Calculated properties

* IrIn2 in Fddd, #70, +3% (001) biaxial strain: DFT (r2SCAN) near-Fermi-level density of states (DOS, window half-width ≈ 0.4 eV) 0.528 states/eV per atom, E(ε) − E(0) 21.82 meV per atom, direction-averaged in-plane stress σ_ip (positive for tension) 5.460 GPa
* Ca2ScBiO6 in Fm-3m, #225: SevenNet-0 (machine-learned potential) lowest optical phonon frequency at Γ (imaginary shown as negative) -226.3 cm^-1